DFT-PBEsol run on Bi3 S1 Sb3 Se3 Te5, two-dimensional crystal (remark: doubtful: the cell and its end members may not have kept one structure) finished: energy of mixing from BiSbSeTe2 and BiSbSeS2 as such sheets = -1.861 meV/atom